DFT results

- SbSeI (space group Pnma), +1% uniaxial strain along [100]: PBE+D3(BJ) ΔE vs. the undeformed cell 0.239 meV/atom, tension-positive uniaxial stress 0.274 GPa
- ordered InP$_{0.625}$As$_{0.375}$ (space group Pm), +2.4% uniaxial strain along [100], other dimensions held: GFN1-xTB (tight binding) ΔE vs. the undeformed cell 5.358 meV/atom, tension-positive uniaxial stress 2.608 GPa
- TlGaPAs (space group Pmm2), +1.5% biaxial strain in the (001) plane: MACE-MPA-0 (machine-learned potential) ΔE vs. the undeformed cell 1.991 meV/atom, mean in-plane stress (negative in compression) 0.807 GPa
- CaCu5-type SrCu$_5$ (space group P6/mmm), -2% biaxial strain in the (0001) plane: PET-OMAD-S (machine-learned potential) ΔE vs. the undeformed cell 5.597 meV/atom, mean in-plane stress (negative in compression) -2.982 GPa
- In5Al2P2As5 (space group R3m), +2% uniaxial strain along [0001]: DFT-PBEsol ΔE vs. the undeformed cell 3.303 meV/atom, tension-positive uniaxial stress 2.062 GPa
- ordered W$_{0.5}$Mo$_{0.5}$O$_3$ (space group Imma), +1.5% uniaxial strain along [010], other dimensions held: MACE-MPA-0 (machine-learned potential) ΔE vs. the undeformed cell 4.513 meV/atom, tension-positive uniaxial stress 6.514 GPa
- Fe2Co2PtNi (space group Amm2), -1% biaxial strain in the (001) plane: MACE-MPA-0 (machine-learned potential) ΔE vs. the undeformed cell 0.658 meV/atom, mean in-plane stress (negative in compression) -0.820 GPa
- Bi$_2$SeTe$_2$, two-dimensional crystal, -2% uniaxial strain in its plane, at right angles to a shortest lattice vector: DFT-PBE ΔE vs. the undeformed cell 2.171 meV/atom, uniaxial membrane stress (negative in compression) -1.050 N/m
- In$_2$GaAlSb$_4$ (space group Pmm2), +3% uniaxial strain along [010]: PET-MAD-S 1.6 (machine-learned potential) ΔE vs. the undeformed cell 5.512 meV/atom, tension-positive uniaxial stress 1.873 GPa
- ThSbTe (space group P4/nmm), +1.5% biaxial strain in the (001) plane, other dimensions held: MACE-MPA-0 (machine-learned potential) ΔE vs. the undeformed cell 7.871 meV/atom, mean in-plane stress (negative in compression) 2.702 GPa
- BN, two-dimensional crystal, -0.75% biaxial strain in its plane: DFT (LDA) ΔE vs. the undeformed cell 3.607 meV/atom, average in-plane stress σ$_{2D}$ (+ tensile, − compressive) -2.882 N/m
- Mo2SeS3, sheet, +1.6% biaxial strain in its plane: PET-OMat-S+D3(BJ) (machine-learned potential) ΔE vs. the undeformed cell 6.785 meV/atom, average in-plane stress σ$_{2D}$ (+ tensile, − compressive) 2.293 N/m
- SnO, sheet, +2% uniaxial strain along a shortest lattice vector: DFT-PBE ΔE vs. the undeformed cell -0.232 meV/atom, uniaxial membrane stress (negative in compression) -0.142 N/m
- Hf$_4$Co$_7$Ge$_6$ (space group Im-3m), -1.2% biaxial strain in the (110) plane: DFT-PBEsol ΔE vs. the undeformed cell 5.005 meV/atom, mean in-plane stress (negative in compression) -4.995 GPa
- LaLuAl$_2$O$_6$ (space group Imm2), -0.5% biaxial strain in the (100) plane: DFT-PBEsol ΔE vs. the undeformed cell 0.829 meV/atom, mean in-plane stress (negative in compression) -2.241 GPa
- HfMoN$_2$ (space group P-3m1), +3% biaxial strain in the (0001) plane, other dimensions held: PET-OMat-S (machine-learned potential) ΔE vs. the undeformed cell 30.06 meV/atom, mean in-plane stress (negative in compression) 13.68 GPa